First-principles data

Pt2Nb3Zr3 in R32
functional: SCAN
remark: doubtful: it includes the strain energy of another functional's geometry
formation energy from the elements: -0.68 eV/atom

Hf4TiSSe9, neutral Ti-on-Hf antisite (site 2 of 4) in a sheet, 30-atom cell
functional: rSCAN
EA: 5.34 eV

Ti2Zr2GeSi in P4mm
functional: HSEsol
near-Fermi-level density of states (DOS, window half-width ≈ 0.4 eV): 0.630 states/eV per atom

Al3Ni2Nb in P4/mmm, (110) surface plane, 4.0 Å film
functional: r2SCAN
near-Fermi-level density of states (DOS, window half-width ≈ 0.2 eV): 0.566 states/eV per atom

MnI4 in P-1, neutral Mn interstitial, 30-atom cell
functional: r2SCAN+rVV10
net spin magnetization integrated over the cell: 25 μ_B
largest local spin magnetic moment μ_spin: 4.225 μ_B

Sr4Sn4O11 in Pm, Si substituting for Sn (5-fold site), 1 in 8
functional: CAM-B3LYP
computed widest band gap in the vicinity of the Fermi level: 4.379 eV
computed E_LUMO − E_HOMO: 4.379 eV

PdCrMo2N in P4/mmm
functional: PBEsol
near-Fermi-level density of states (DOS, window half-width ≈ 0.4 eV): 0.983 states/eV per atom
DOS spin polarization near E_F: 0.60 %
largest local spin magnetic moment μ_spin: 0.554 μ_B

CaGa2Al in Pnma, (001) surface, 16.7 Å film
functional: WC
near-Fermi-level density of states (DOS, window half-width ≈ 0.2 eV): 0.287 states/eV per atom